Simulation summary

We ran PET-OMat-S (machine-learned potential) on rhombohedral Zr₂AuGa₃ (R3̄m) and found that its lowest zone-centre optic mode frequency (negative when imaginary) is 40.38 1/cm.
When C6Cl4O2 (P21/c) (at 3 GPa) is calculated with r²SCAN+D3(BJ), the lowest zone-centre optic mode frequency (negative when imaginary) is 28.27 1/cm.
We ran SOGGA on cubic Ti₄Rh₄Sb₃As (P4̄3m) and found that its lowest zone-centre optic mode frequency (negative when imaginary) is 109.0 1/cm, its optical absorption threshold at 10 per micron is 1.786 eV, its R(589 nm) is 62.36 %, its n(589 nm) is 6.608, its extinction coefficient k at 589 nm is 3.514 and its n(193 nm) is 1.583.
When rhombohedral Zn₃N₂ (R3̄c) is calculated with N12, the lowest zone-centre optic mode frequency (negative when imaginary) is 92.16 1/cm.